Simulation summary

Compound	Space group	Functional	Absorption of a small sphere in water (400 to 700 nm) [μm²/μm³]	Absorption of a small sphere in water (700 to 1350 nm) [μm²/μm³]
Co2RhAl8	Immm	DFT-r2SCAN	11	6.3